Calculations on AlB2-type magnesium diboride (space group #191) with BLYP yield a density of states within about 0.2 eV of the Fermi level of 0.238 states/eV per atom and a mean Fermi velocity of 7.960 10⁵ m/s.
Calculations on NiCu2Zn (space group P4/mmm) with DFT (PBEsol) yield a density of states within about 0.2 eV of the Fermi level of 0.280 states/eV per atom and a mean Fermi velocity of 6.342 10⁵ m/s.
Calculations on L12 FeCu3 (space group Pm-3m) with DFT (PBE) (remark: not the ground state) yield a density of states within about 0.2 eV of the Fermi level of 1.475 states/eV per atom, a mean Fermi velocity of 1.679 10⁵ m/s, a spin polarisation near the Fermi level of -83.85 %, a shear modulus (Hill average) of 25.51 GPa, a Young's modulus (Hill average) of 72.09 GPa and an elastic constant C11 of 154.0 GPa.
With r2SCAN meta-GGA, we obtain for Hf2CN (space group P4/mmm) a density of states within about 0.2 eV of the Fermi level of 0.204 states/eV per atom and a mean Fermi velocity of 9.614 10⁵ m/s.
With r2SCAN meta-GGA, we obtain for a sheet of NbWS2Te2 (+1% equibiaxial in-plane strain) a density of states within about 0.2 eV of the Fermi level of 0.532 states/eV per atom.
Calculations on FeCoSi (space group P-3m1) (+2.4% biaxial strain in the (0001) plane) with DFT (PBE) (remark: doubtful) yield a density of states within about 0.2 eV of the Fermi level of 0.444 states/eV per atom, a spin polarisation near the Fermi level of 15.04 % and an energy relative to the unstrained cell of 16.38 meV/atom.
Calculations on HfTiSi4 (space group F222) with r2SCAN meta-GGA yield a density of states within about 0.2 eV of the Fermi level of 0.321 states/eV per atom.
With r²SCAN+D3(BJ), we obtain for orthorhombic K2Au3 (space group #71) ((001) biaxial strain, ε∥ = +3.6%, ε⊥ = 0) a density of states within about 0.2 eV of the Fermi level of 0.202 states/eV per atom.
With LAK, we obtain for A15 Mo3Ge (space group Pm-3n) (on the lattice of Mo3Si) a density of states within about 0.2 eV of the Fermi level of 0.478 states/eV per atom.
Calculations on a sheet of ordered TiSnS3.5Se0.5 with DFT (PBE) yield a density of states within about 0.2 eV of the Fermi level of 0.156 states/eV per atom.
Calculations on tetragonal NdPd2Si2 (space group #139) (+0.8% isotropic strain within the (001) plane) with WC yield a density of states within about 0.2 eV of the Fermi level of 3.347 states/eV per atom, a spin polarisation near the Fermi level of 81.54 % and a largest spin moment on one atom of 3.189 μB.
Calculations on Ag2In (space group P63/mmc) (at 10 GPa) with PW91 yield a density of states within about 0.2 eV of the Fermi level of 0.193 states/eV per atom.